1. tetragonal Si2W (space group I4/mmm, no. 139), Ti in solid solution, chemical potentials bounded by the elemental phases or spontaneous vacancy formation, competing compounds not considered: optB86b-vdW on r2SCAN geometries (remark: the same calculation in r2SCAN missed its lab check; may not be converged with the cell's size; this route is in doubt) W-rich equilibrium activation enthalpy of diffusion via V_W, with its most stable site as the zero of energy 9.33 eV, Q (V_W mechanism, equilibrium, Si-rich, from the most stable site) 8.40 eV
2. hexagonal CW (space group P-6m2, no. 187), Na in solid solution, chemical potentials bounded by the elemental phases or spontaneous vacancy formation, competing compounds not considered: r²SCAN (remark: this method missed its lab check; may not be converged with the cell's size; this route is in doubt) W-rich equilibrium activation enthalpy of diffusion via V_W, with its most stable site as the zero of energy 9.27 eV, Q (V_W mechanism, equilibrium, C-rich, from the most stable site) 8.80 eV
3. trigonal CW2 (space group P-31m, no. 162), Ru in solid solution, chemical potentials bounded by the elemental phases or spontaneous vacancy formation, competing compounds not considered: optB86b-vdW on r2SCAN geometries (remark: the same calculation in r2SCAN missed its lab check) W-rich equilibrium activation enthalpy of diffusion via V_W, with its most stable site as the zero of energy 4.22 eV, Q (V_W mechanism, equilibrium, C-rich, from the most stable site) 4.14 eV